When Os [P63/mmc] (+2.25% isotropic strain within the (0001) plane) is calculated with DFT-PBEsol, the density of states within about 0.2 eV of the Fermi level is 0.589 states/eV per atom, the mean Fermi velocity is 7.691 10⁵ m/s, the energy relative to the unstrained cell is 36.73 meV/atom and the mean in-plane stress, positive in tension is 17.63 GPa.
When Mg2AgAu [Fm-3m] is calculated with LAK, the density of states within about 0.2 eV of the Fermi level is 0.262 states/eV per atom and the mean Fermi velocity is 13.11 10⁵ m/s.
We ran DFT (r2SCAN) on Co2NiSi6 [I4/mmm] (+1% uniaxial strain along [100]) and found that its density of states within about 0.2 eV of the Fermi level is 0.226 states/eV per atom, its energy relative to the unstrained cell is 0.982 meV/atom and its uniaxial stress, positive in tension is 2.415 GPa.
When AgSbPCl [Amm2] (at p = 4.5 GPa) is calculated with DFT (LDA), the density of states within about 0.2 eV of the Fermi level is 0.190 states/eV per atom.
We ran DFT (LDA) on Bi2Hg3 [Pn-3m] (remark: doubtful) and found that its density of states within about 0.2 eV of the Fermi level is 0.539 states/eV per atom.
When IrTi3Si4 [Pm] (uniaxially strained by -2.25% along [100]) is calculated with DFT-PBEsol, the density of states within about 0.2 eV of the Fermi level is 0.624 states/eV per atom.
When NbTaC2 [Pmm2] (at the lattice parameters of TaNbN2) is calculated with optB86b-vdW, the density of states within about 0.2 eV of the Fermi level is 0.709 states/eV per atom and the mean Fermi velocity is 4.021 10⁵ m/s.
We ran revTPSS on Co2Cu3 [R-3m] and found that its density of states within about 0.2 eV of the Fermi level is 0.481 states/eV per atom, its spin polarisation near the Fermi level is -36.35 % and its largest spin moment on one atom is 1.630 μB.
We ran DFT-PBE on SnGe7 [Amm2] and found that its density of states within about 0.2 eV of the Fermi level is 0.044 states/eV per atom.
When TiCo2Al3 [P-3m1] is calculated with DFT-PBE, the density of states within about 0.2 eV of the Fermi level is 0.866 states/eV per atom, the spin polarisation near the Fermi level is -13.90 % and the largest spin moment on one atom is 0.612 μB.
We ran revPBE on InScO3 [Pm-3m] and found that its density of states within about 0.2 eV of the Fermi level is 0.537 states/eV per atom, its shear modulus (Hill average) is 40.91 GPa, its Young's modulus (Hill average) is 110.0 GPa, its elastic constant C11 is 220.1 GPa, its elastic constant C12 is 67.57 GPa and its elastic constant C44 is 26.24 GPa.
We ran WC on Pd5CoFe2 [P4/mmm] (+0.75% isotropic strain within the (100) plane) and found that its density of states within about 0.2 eV of the Fermi level is 0.682 states/eV per atom, its spin polarisation near the Fermi level is -53.80 % and its largest spin moment on one atom is 3.152 μB.